DFT results

rock-salt VC; r2SCAN meta-GGA; net magnetic moment 0.00 μB per atom
Ga₅Pt₂Ba (Immm); r2SCAN meta-GGA; net magnetic moment 0.00 μB per atom
PdFeSb₆ (Pn3̄); r2SCAN meta-GGA; net magnetic moment 0.00 μB per atom
MoRh₁₅Co₈S₃₂ (R3̄m); r2SCAN meta-GGA (remark: the magnetic order is undecided); net magnetic moment 0.05 μB per atom
VK₃O₄ (I4̄2m); r2SCAN meta-GGA; net magnetic moment 0.00 μB per atom
ZnHfN2 (Pna21); r2SCAN+rVV10; net magnetic moment 0.00 μB per atom
Ga₁₅InN₁₆ (Im3̄m); r2SCANh; net magnetic moment 0.00 μB per atom
ZnCu₁₈Sr₁₇P₁₈ (C2); HSE06 hybrid DFT; net magnetic moment 0.00 μB per atom
rock-salt ScSe; DFT (PBEsol); net magnetic moment 0.00 μB per atom
Mn₄Mg₃Si₄ (Immm); r2SCAN meta-GGA; net magnetic moment 0.00 μB per atom
CoTe₂O₅ (Pnma); r2SCAN+U; net magnetic moment 0.00 μB per atom
VMgSi₂O₆ (C2/c); r2SCAN+U; net magnetic moment 0.00 μB per atom
WLi₄O₅ (P1̄); HSE06 hybrid DFT; net magnetic moment 0.00 μB per atom
AgCu₁₈Sr₁₇P₁₈ (C2); HSE06 hybrid DFT; net magnetic moment 0.00 μB per atom
Sn₃Ca₂O₈ (R3̄m); r2SCAN+rVV10; net magnetic moment 0.00 μB per atom
Be₄CrMo (P3̄m1); r2SCAN meta-GGA; net magnetic moment 0.00 μB per atom
Nb2VC3 (C2/m); r2SCAN meta-GGA; net magnetic moment 0.00 μB per atom
Ti4C3O (R-3m); r2SCAN meta-GGA; net magnetic moment 0.00 μB per atom
orthorhombic YLaO₃ (Pnma); r2SCAN+rVV10; net magnetic moment 0.00 μB per atom
RuSn₃Cu₈Se₄S₈ (Cm); r2SCAN meta-GGA; net magnetic moment 0.00 μB per atom
MnHfBr6 (R3); r2SCAN+rVV10; net magnetic moment 0.00 μB per atom
cubic Mn₇NaO₁₂; r2SCAN meta-GGA; net magnetic moment 1.30 μB per atom
X2-Sc2SiO5 (C2/c); r2SCAN+rVV10; net magnetic moment 0.00 μB per atom
Zn₅CuZr (P4/mmm); r2SCAN meta-GGA; net magnetic moment 0.00 μB per atom